Simulation summary

* bixbyite indium oxide, nearest-neighbor V_In–Zr_In pair, net charge -1, electron spin 1/2, host In sites with 6 bonds to O averaging 2.18 Å and 6 averaging 2.19 Å, symmetry close to C1: PBEsol on HSE06 geometries (remark: this charge is never the stable one) net spin magnetization summed over all In sites -0.02 electrons, net spin magnetization summed over all O sites 1.02 electrons, net spin magnetization summed over all Zr sites 0.00 electrons